DFT results

- Pd2PtAu (P4/mmm): HSE elastic constant C44 68.63 GPa
- Pt₃O₈ (R3̄, no. 148): SevenNet-l3i5 (machine-learned potential) elastic constant C44 77.40 GPa, Poisson's ratio (Hill average) 0.315, longitudinal speed of sound in a polycrystal 5.281 km/s, transverse speed of sound in a polycrystal 2.745 km/s, elastic Debye temperature 406.1 K
- Mo₂NbSi₂ (P4/mbm, no. 127): SevenNet-l3i5 (machine-learned potential) elastic constant C44 98.58 GPa, Poisson's ratio (Hill average) 0.350, longitudinal speed of sound in a polycrystal 6.426 km/s, transverse speed of sound in a polycrystal 3.088 km/s, elastic Debye temperature 417.6 K
- RhPdAs (F4̄3m, no. 216): vdW-DF3-opt1 elastic constant C44 48.43 GPa, Poisson's ratio (Hill average) 0.452
- HfRh2Cu (Fm-3m): GGA-PBEsol elastic constant C44 98.06 GPa, Drude plasma energy (mean over directions) 4.234 eV, resistivity times mean free path, ρλ (mean over directions) 10.53 10⁻¹⁶ Ω m², Poisson's ratio (Hill average) 0.383
- Li₂AgAsS₄ (I4̄2m, no. 121): PET-MAD-S 1.6 (machine-learned potential) elastic constant C44 19.49 GPa, Poisson's ratio (Hill average) 0.336, longitudinal speed of sound in a polycrystal 4.261 km/s, transverse speed of sound in a polycrystal 2.120 km/s, elastic Debye temperature 257.3 K
- Cs₂FCl (R3̄m, no. 166): SevenNet-0 (machine-learned potential) elastic constant C44 8.32 GPa, Poisson's ratio (Hill average) 0.320, longitudinal speed of sound in a polycrystal 2.635 km/s, transverse speed of sound in a polycrystal 1.357 km/s, elastic Debye temperature 137.6 K
- Ni4BP (P4/mmm): SevenNet-l3i5 (machine-learned potential) elastic constant C44 43.78 GPa, Poisson's ratio (Hill average) 0.355, longitudinal speed of sound in a polycrystal 6.132 km/s, transverse speed of sound in a polycrystal 2.903 km/s, elastic Debye temperature 443.2 K
- Zr₃MoRh₂ (P4/mmm, no. 123): PET-OMat-S (machine-learned potential) elastic constant C44 36.24 GPa, Poisson's ratio (Hill average) 0.374, longitudinal speed of sound in a polycrystal 4.886 km/s, transverse speed of sound in a polycrystal 2.193 km/s, elastic Debye temperature 280.3 K
- ZrTi₂AgN (P4/mmm, no. 123): PET-OMAD-S (machine-learned potential) elastic constant C44 63.32 GPa, Poisson's ratio (Hill average) 0.296, longitudinal speed of sound in a polycrystal 6.143 km/s, transverse speed of sound in a polycrystal 3.309 km/s, elastic Debye temperature 446.7 K
- MnCoAl (P4/nmm, no. 129): HSE (remark: doubtful) elastic constant C44 102.2 GPa, Poisson's ratio (Hill average) 0.236, longitudinal speed of sound in a polycrystal 5.064 km/s, transverse speed of sound in a polycrystal 2.977 km/s, elastic Debye temperature 405.1 K
- Ti₃MoC₂As₂ (P3m1, no. 156): GGA-PBEsol elastic constant C44 181.1 GPa, Poisson's ratio (Hill average) 0.232, longitudinal speed of sound in a polycrystal 7.519 km/s, transverse speed of sound in a polycrystal 4.439 km/s, elastic Debye temperature 624.9 K
- BeZn₅S₄Te₂ (P3m1, no. 156): PET-MAD-S 1.6 (machine-learned potential) elastic constant C44 28.86 GPa, Poisson's ratio (Hill average) 0.283, longitudinal speed of sound in a polycrystal 4.869 km/s, transverse speed of sound in a polycrystal 2.679 km/s, elastic Debye temperature 319.8 K
- NbAlCo₄ (F4̄3m, no. 216): GGA-PBEsol elastic constant C44 117.3 GPa, largest spin moment on one atom 0.126 μB, Poisson's ratio (Hill average) 0.315, longitudinal speed of sound in a polycrystal 6.682 km/s, transverse speed of sound in a polycrystal 3.476 km/s, elastic Debye temperature 509.0 K
- AgIn2PSe2 (I-4m2): PET-MAD-S 1.6 (machine-learned potential) elastic constant C44 23.16 GPa, Poisson's ratio (Hill average) 0.348, longitudinal speed of sound in a polycrystal 3.771 km/s, transverse speed of sound in a polycrystal 1.823 km/s, elastic Debye temperature 202.9 K
- Ca₂H₂BrI (P4mm, no. 99): PET-MAD-S 1.6+D3(BJ) (machine-learned potential) elastic constant C44 20.24 GPa, Poisson's ratio (Hill average) 0.218, longitudinal speed of sound in a polycrystal 3.988 km/s, transverse speed of sound in a polycrystal 2.394 km/s, elastic Debye temperature 285.8 K
- In₃P₂Sb (I4̄m2, no. 119): GGA-PBEsol elastic constant C44 34.07 GPa, Poisson's ratio (Hill average) 0.297, Vickers hardness (empirical estimate) 3.989 GPa, longitudinal speed of sound in a polycrystal 4.210 km/s, transverse speed of sound in a polycrystal 2.260 km/s, elastic Debye temperature 246.7 K
- Nb3W2Mo4 (P-3m1): MACE-MPA-0 (machine-learned potential) elastic constant C44 145.2 GPa, Poisson's ratio (Hill average) 0.341, longitudinal speed of sound in a polycrystal 6.264 km/s, transverse speed of sound in a polycrystal 3.080 km/s, elastic Debye temperature 404.1 K
- Ba₂Pb₂P₂O (I4/mmm, no. 139): MACE-MPA-0 (machine-learned potential) elastic constant C44 18.46 GPa, Poisson's ratio (Hill average) 0.298, longitudinal speed of sound in a polycrystal 3.596 km/s, transverse speed of sound in a polycrystal 1.930 km/s, elastic Debye temperature 210.2 K
- ZrPtGe (F4̄3m, no. 216): GGA-PBEsol elastic constant C44 78.95 GPa, Poisson's ratio (Hill average) 0.321, longitudinal speed of sound in a polycrystal 4.878 km/s, transverse speed of sound in a polycrystal 2.506 km/s, elastic Debye temperature 312.2 K
- Ti2InS (R3m): SevenNet-l3i5 (machine-learned potential) elastic constant C44 29.05 GPa, Poisson's ratio (Hill average) 0.334, longitudinal speed of sound in a polycrystal 4.695 km/s, transverse speed of sound in a polycrystal 2.347 km/s, elastic Debye temperature 300.7 K
- NbB₄ (P6₃/mmc, no. 194): SevenNet-l3i5 (machine-learned potential) elastic constant C44 87.10 GPa, Poisson's ratio (Hill average) 0.285, longitudinal speed of sound in a polycrystal 9.238 km/s, transverse speed of sound in a polycrystal 5.064 km/s, elastic Debye temperature 804.6 K
- CsK3S2 (P-4m2): PET-MAD-S 1.6 (machine-learned potential) elastic constant C44 3.66 GPa, Poisson's ratio (Hill average) 0.347, longitudinal speed of sound in a polycrystal 3.378 km/s, transverse speed of sound in a polycrystal 1.634 km/s, elastic Debye temperature 164.4 K
- HfMoGe₂ (R3̄m, no. 166): PET-MAD-S 1.6 (machine-learned potential) elastic constant C44 116.8 GPa, Poisson's ratio (Hill average) 0.352, longitudinal speed of sound in a polycrystal 4.570 km/s, transverse speed of sound in a polycrystal 2.183 km/s, elastic Debye temperature 279.1 K